Calculated properties

Q: What does r²SCAN+rVV10//rev-vdW-DF2 give for Zr(N(CH3)2)4 adsorbed on Al-terminated D023-ZrAl3(110) (remark: the same calculation in rev-vdW-DF2 missed its lab check on binding energies)?
A: The Gibbs free energy change on adsorption (harmonic) at 200 °C and 10 Pa is -0.84 eV, the Gibbs free energy change on adsorption (harmonic) at 300 °C and 10 Pa is -0.45 eV and the Gibbs free energy change on adsorption (harmonic) at 400 °C and 10 Pa is -0.06 eV.

Q: What does rev-vdW-DF2 give for Al(Me-amd)(C<sub>2</sub>H<sub>5</sub>)<sub>2</sub> adsorbed on Al-terminated RuAl(100) (Me-amd: N,N'-dimethylacetamidinate) (remark: this method missed its lab check on binding energies)?
A: The Gibbs free energy change on adsorption (harmonic) at 200 °C and 10 Pa is -0.17 eV and the Gibbs free energy change on adsorption (harmonic) at 300 °C and 10 Pa is 0.19 eV.

Task: estimate the r²SCAN+rVV10//rev-vdW-DF2 result for AlF<sub>3</sub>* on Al-terminated Ni<sub>2</sub>Al<sub>3</sub>(10-11) (remark: the same calculation in rev-vdW-DF2 missed its lab check on binding energies).
Answer: Gibbs free energy change on adsorption (harmonic) at 200 °C and 10 Pa -1.57 eV, Gibbs free energy change on adsorption (harmonic) at 300 °C and 10 Pa -1.31 eV and Gibbs free energy change on adsorption (harmonic) at 400 °C and 10 Pa -1.06 eV

Q: What does r²SCAN+rVV10//rev-vdW-DF2 give for Al(CH3CH(CH2)CH3)2F adsorbed on Al-terminated NiAl(100) (remark: the same calculation in rev-vdW-DF2 missed its lab check on binding energies; some starts fell apart, so it may be short-lived)?
A: The Gibbs free energy change on adsorption (harmonic) at 200 °C and 10 Pa is -1.26 eV, the Gibbs free energy change on adsorption (harmonic) at 300 °C and 10 Pa is -0.96 eV and the Gibbs free energy change on adsorption (harmonic) at 400 °C and 10 Pa is -0.66 eV.